Formula, Symmetry, Method, Result
LaPt4Ga6, P-6m2, r2SCAN+rVV10, volume 17 A^3/atom
NiPd, R-3m, r²SCAN, volume 13 A^3/atom
Ag2AlBSe4, I-4, derived from a search for surface states (r2SCAN+rVV10), "semi-local surface gap normalised to the bulk value, Eg,surf/Eg,bulk 100 %"
Zr5Ge3, P63/mcm, "r2SCAN+rVV10, with faces that a learned potential relaxed and DFT didn't", "nanoparticle formation energy ΔEf at a size of 5 nm, using slab models relaxed only with a machine-learned interatomic potential -0.577 eV/atom"